Compound & Symmetry & Case & Functional & Remark & Result & expt. \\
\hline
wurtzite ZnSe & P6$_{3}$mc & -1.5% (0001) biaxial strain & WC & - & mean electron mass 0.09 electron masses & unstrained ZnSe (zincblende, F-43m): electron mass = 0.14 m_e (300 K) \\
TaScPb$_{2}$O$_{6}$ & Pmm2 & - & DFT-LDA & doubtful: it includes the strain energy of another functional's geometry & energy of formation -2.74 eV per atom & - \\
AlB$_{2}$P$_{2}$Sb & P3m1 & - & GGA-PBE & - & volume 17.0 Å³ per atom & - \\
VGe2Sb & P3m1 & - & rev-vdW-DF2 & - & volume 22.9 Å³ per atom & - \\